rutile O2Ti in P4_2/mnm, Al–F defect pair (Al_Ti–F_O), charge +1, spin 1/2, about C1 symmetry, nucleus: Al with 5 O at 1.85 to 1.94 Å and 1 F at 1.92 Å, part of the defect, 1.94 Å from the atom with the most spin by r2SCAN on HSE06 geometries → net spin on the atom (in its Voronoi cell) -0.007 electrons
Si, Pt–S defect pair (Pt_Si–S_Si), charge +1, spin 1/2, about C1 symmetry, nucleus: Si with 4 Si at 2.35 to 2.36 Å, 5.94 Å from the atom with the most spin by PBEsol on HSE06 geometries → net spin on the atom (in its Voronoi cell) 0.027 electrons
monoclinic O2Zr in P2_1/c, Si–Si defect pair (Si_Zr–Si_Zr), charge -1, spin 1/2, about C1 symmetry, nucleus: Zr with 7 O at 2.07 to 2.26 Å, 3.37 Å from the atom with the most spin by PBEsol on HSE06 geometries (remark: this charge is never the stable one) → net spin on the atom (in its Voronoi cell) 0.112 electrons
C in Fd-3m, vanadium (V, which isn't a vacancy) on C's site, charge 0, spin 1/2, about D2d symmetry, nucleus: C with 4 C at 1.50 to 1.56 Å, 2.58 Å from the atom with the most spin, mean of 8 alike by r2SCAN on HSE06 geometries → net spin on the atom (in its Voronoi cell) 0.013 electrons
m-HfO2, Se substitutional on O (Se_O), charge -1, spin 1/2, on the O site with 3 Hf at a mean 2.08 Å, about C1 symmetry, nucleus: Hf with 7 O at 2.05 to 2.27 Å, 3.09 Å from the atom with the most spin by HSE06 → net spin on the atom (in its Voronoi cell) 0.172 electrons, net s spin on the atom (in its PAW sphere) 0.001 electrons, net p spin on the atom (in its PAW sphere) 0.003 electrons, net d spin on the atom (in its PAW sphere) 0.148 electrons
hafnon (HfO4Si), Si–vacancy defect pair (Si_Hf–Va_O), charge +1, spin 1/2, about Cs symmetry, nucleus: Hf with 8 O at 2.10 to 2.28 Å, 3.65 Å from the atom with the most spin by DD-PBE0 on HSE06 geometries (remark: this charge is never the stable one) → net spin on the atom (in its Voronoi cell) 0.011 electrons
Ge, substitutional Pt dopant (Pt_Ge), at the measured lattice, charge -1, spin 1/2, about Cs symmetry, nucleus: Ge with 1 Pt at 2.39 Å and 3 Ge at 2.44 to 2.49 Å, 2.39 Å from the atom with the most spin, mean of 2 alike by HSE06 (remark: sensitive to the k-mesh) → net spin on the atom (in its Voronoi cell) 0.121 electrons, net s spin on the atom (in its PAW sphere) 0.017 electrons, net p spin on the atom (in its PAW sphere) 0.051 electrons, net d spin on the atom (in its PAW sphere) 0.002 electrons
hexagonal La2O3, Y substitutional on La (Y_La), charge -1, spin 1/2, about Cs symmetry, nucleus: La with 7 O at 2.32 to 2.75 Å, 3.87 Å from the atom with the most spin by PBEsol on HSE06 geometries (remark: the defect's images may have set the spin's place) → net spin on the atom (in its Voronoi cell) 0.009 electrons